First-principles data

Within TASK on r2SCAN geometries, BAs (F-43m) with 6.25% of the B atoms replaced by Mg (2.3×10²¹ cm⁻³) (periodically doped with neutral impurities, r2SCAN cell parameters from before doping, excluding SOC) (remark: not checked against measurements) is found to have a ratio of free-hole concentration to dopant concentration of 1. InAs (F-43m) with 6.25% of the As atoms replaced by Sn (1.1×10²¹ cm⁻³) (ordered doping with neutral centers, lattice parameters constrained to undoped r2SCAN+rVV10 values, excluding spin-orbit coupling) was studied in HSE06 on r2SCAN geometries (remark: not checked against measurements), where its ratio of free-hole concentration to dopant concentration equals 1 and its calculated undoped host band gap equals 0.377 eV.